Ag segregated at the fcc Rh Σ5 (210)[001] symmetric tilt GB, substitutional at Rh site, 1.24 solute atoms/nm² by r2SCAN => nearest-neighbour Ag–Rh spacing (minimum) 2.83 Å, q$_{Bader}$(Ag solute) 0.07 e, extra boundary-normal displacement of the grains compared with the clean boundary (positive = expansion) 0.03 Å